DFT results

formula, symmetry, case, theory, remark, result
bare MgO(100), -, "Al atom (bonded to O and 2 C, and to O of the surface) of intact adsorbed AlMe2(OiPr), coverage 0.71 per nm²", HSE06 ΔSCF on r2SCAN+rVV10 geometries, not checked against measurements, Al 2p3/2 XPS chemical shift with respect to Al bound to O and 2 C in gas-phase dimethylaluminium isopropoxide -2.27 eV
the reaction SiH2I* → SiH2* + I* on Sc/Si-terminated ScSi(010) (axes c < a < b), -, -, harmonic transition-state theory on RPBE//rev-vdW-DF2, -, "log10(k_rev/s⁻¹) at 300 °C, per site at unit coverages 4.3"
iridium, No. 225, "Ru impurity on the (111) surface, unreconstructed, with the B step (close-packed, with a triangular microfacet), on the vicinal (332) surface with terraces 12.5 Å wide, one Ru per 8.1 Å of step, with Ru attached to the step as an adatom", GGA-PBEsol, -, Ru magnetic moment 0.9 μB
amorphous gallium-zinc oxide (1:2 Ga:Zn), -, "Zn atom (bonded to 4 O at 1.96 to 2.16 Å), defect-free, quenched sample 4", LAK on r2SCAN geometries, such values missed their lab check; a learned potential made the glass, ⁶⁷Zn NMR quadrupolar coupling parameter C_Q 32.2 MHz
α-alumina, -, "Zr_Al–H_i complex, charge -2, spin 1, about C3 symmetry, nucleus: Al with 1 H at 1.61 Å and 6 O at 1.88 to 2.15 Å, 3.4 Å from the atom with the most spin", r2SCAN on HSE06 geometries, the isotropic part lacks core polarization, isotropic hyperfine parameter a for ²⁷Al -5.08 MHz; axial part b of the aluminum-27 hyperfine interaction (A∥ = A_iso + 2b) -0.01 MHz
the gas-phase abstraction MoCp2Cl2 + CH3 → MoCp2Cl + CH3Cl, -, -, ωB97M-V//ωB97X-D3(BJ), -, "κ_Eckart (highest TS, 100 °C) 1.2; κ_Eckart (highest TS, 200 °C) 1.1; κ_Eckart (highest TS, 300 °C) 1.1; κ_Eckart (highest TS, 400 °C) 1.1"
GaAl3P4, P-43m, "Na on Ga's site, an ordered alloy, in the growth that favours it most, with chemical potentials relative to the elements of -0.71 eV for Na and -0.74 eV for Ga", r2SCAN with HSE06 band edges + a polaron self-interaction correction, not checked against measurements, "formation energy (charge -1, Fermi level at VBM) 3.93 eV"
hexagonal La2O3, P-3m1, "C on O's site, net spin 2 μB at charge +2 and 1 μB at charge +1", HISS, "one charge is never the lowest (negative U); the host also self-traps holes; such barriers missed their lab check, and real ones can be far lower", "classical hole trapping barrier from configuration-coordinate potential energy curves, defect charge +1 before capture 1.80 eV; Marcus-theory energy barrier to hole capture, initial charge +1 1.47 eV"
HfS2 (P-3m1) with P on 5.56% of the S sites (1.7×10²¹ cm⁻³), -, "bulk layered crystal, periodic array of neutral dopants, at the undoped r2SCAN+rVV10 lattice, no spin-orbit coupling", LAK on r2SCAN+rVV10 geometries, not checked against measurements, "Fermi level penetration into the valence band (rigid bands of the pure host, same hole density) 0.277 eV; N(E_F) of the undoped host with rigid bands at the same hole concentration 1e+22 per eV per cm³"
a Ge vacancy near the interface of GeO2 on Ge(001), -, "7.9 Å into the Ge from interface 1, at a site bonded to 4 Ge", HSE, one site in one model, "total spin magnetisation in charge state -3 1 μB; minimum germanium–germanium separation across the vacancy in the -3 charge state 3.07 angstrom; largest atomic Hirshfeld spin population, on Ge, charge state -3 0.18 μB"
α-quartz silica, No. 154, "C_O–P_Si complex, net spin 1 μB at charge +2 and 2 μB at charge +1, in a metastable form at charge +1", DD-r2SCAN, "one charge is never the lowest (negative U); it has rearranged away from the named sites; the pair isn't bound at some charges; one vibration describes it poorly; other motions may carry the capture; such barriers missed their lab check, and real ones can be far lower", "Marcus-theory energy barrier to hole capture, initial charge +1 0.43 eV"
reaction Hacac* → acac* + H* on Al/Cu-terminated η2-CuAl(001) (axes b < c < a), -, "Hacac: acetylacetone (enol), acac: acetylacetonate", harmonic transition-state theory on optB88-vdW//rev-vdW-DF2, the same calculation in rev-vdW-DF2 missed its lab check on barriers; the surface itself rearranges, "log10 of the forward rate coefficient in s⁻¹ at 200 °C 6.8; log10 of the forward rate coefficient in s⁻¹ at 300 °C 8.0; log10 of the forward rate coefficient in s⁻¹ at 400 °C 8.8; log10(k_rev/s⁻¹) at 300 °C, per site at unit coverages 2.4; log10 of the reactive sticking coefficient at 300 °C 0.0"